1. SrAu4Ga8Si (P4mm): r²SCAN E_f -0.34 eV atom⁻¹
2. Sr2AlSiP (P2_1/m): r2SCAN+rVV10 E_f -0.78 eV atom⁻¹
3. Sr2PtZrO6 (Fm-3m): r²SCAN E_f -2.67 eV atom⁻¹
4. Ba5Zn2(BO3)4F2 (C2/c): r²SCAN E_f -2.92 eV atom⁻¹
5. Eu3Os2O10 (C2/m): r²SCAN E_f -2.21 eV atom⁻¹
6. Ba4NpPu3O12 (R-3): r2SCAN+U E_f -3.38 eV atom⁻¹
7. MnPd6Sb (P4/mmm): r²SCAN E_f -0.39 eV atom⁻¹
8. Hf3NiPt2Zn3 (P-62m): r²SCAN E_f -0.73 eV atom⁻¹
9. BiIrS (P21/c): r²SCAN E_f -0.31 eV atom⁻¹